When K2NaGeOF5 (space group I4mm, tetragonal) is calculated with r²SCAN, the hole eff. mass (directional harmonic avg.) is 2.581 m_0. When AgInS2 (silver indium sulfide) (space group Amm2, orthorhombic) is calculated with optPBE-vdW (remark: doubtful: it includes the strain energy of another functional's geometry), the energy per atom referenced to the Pmn21 atomic arrangement is 16.25 meV atom⁻¹. When ScHf3C2O2 (space group P3m1, trigonal) is calculated with MACE-MPA-0 (machine-learned potential), the isotropic shear modulus μ (Hill approximation) is 65.13 GPa, the polycrystalline Young's modulus (Hill) is 174.9 GPa, the C11 is 376.9 GPa, the C12 is 122.6 GPa, the C13 is 79.56 GPa and the C33 is 359.5 GPa. We ran r²SCAN on NiGeO3 (space group R-3, rhombohedral) and found that its me* is 2.82 m_0. When PdO2F5 (space group P1, triclinic) (-2.4% uniaxial strain along [001]) is calculated with r2SCAN+D3(BJ), the volume is 12.2 A^3/atom. We ran GGA-PBEsol on KMn2F7 (space group Cmmm) and found that its ΔEf is -2.46 eV/atom. We ran MACE-MPA-0 (machine-learned potential) on Cu4Al5 (space group P-1, triclinic) and found that its isotropic shear modulus μ (Hill approximation) is 34.87 GPa, its polycrystalline Young's modulus (Hill) is 93.96 GPa, its ν_VRH is 0.347, its longitudinal wave velocity of the polycrystalline aggregate is 5.368 km/s, its polycrystalline shear wave velocity is 2.595 km/s and its ΘD (elastic) is 361.5 K. We ran PBEsol+D3 on MgHgSn2P4 (space group I-4) and found that its lowest optical-branch frequency at the BZ center (negative for an imaginary mode) is 55.14 cm⁻¹.